DFT results

orthorhombic LiScTe₂ (space group Pmma) by PET-MAD-S 1.6 (machine-learned potential) => energy relative to the P-3m1 order 64.14 meV/atom
trigonal CoNiV₂Sb₄ (space group P312) by GAM (remark: doubtful: it includes the strain energy of another functional's geometry) => energy relative to the P-3m1 order -1.640 meV/atom
orthorhombic CaCePd₂As₂ (space group Pnnm) by r²SCAN (remark: doubtful: it includes the strain energy of another functional's geometry) => energy relative to the P-3m1 order 4.132 meV/atom
trigonal Ru₂SiGe (space group P3m1) by r²SCAN => energy relative to the P-3m1 order 8.547 meV/atom
trigonal ZrTaCSn (space group P3m1), P3m1 order with 33% unlike pairs by LAK (remark: doubtful: it includes the strain energy of another functional's geometry) => energy relative to the P-3m1 order 1.308 meV/atom
hexagonal MnFe (space group P6mm) by MEAM (force field) => energy relative to the P-3m1 order 83.49 meV/atom
trigonal Pd₂AuCuSn₄ (space group P-31m) by HSE06 (remark: doubtful: it includes the strain energy of another functional's geometry) => energy relative to the P-3m1 order 8.632 meV/atom
Hf2Ni4ZnGa (space group P312) by OFR2 (remark: doubtful: it includes the strain energy of another functional's geometry) => energy relative to the P-3m1 order -0.156 meV/atom
monoclinic ZrSi₃S₈ (space group P2/m) by HISS (remark: doubtful: it includes the strain energy of another functional's geometry) => energy relative to the P-3m1 order -18.75 meV/atom
monoclinic Zr₃TaC₂ (space group C2/m) by PBEsol (remark: doubtful: the cells may differ in a second way, such as a distortion that only some of them made, so their differences needn't come from the stated change) => energy relative to the P-3m1 order -29.52 meV/atom
trigonal Cu₂FeAlO₄ (space group P-31m) by PBEsol (remark: doubtful) => energy relative to the P-3m1 order 6.445 meV/atom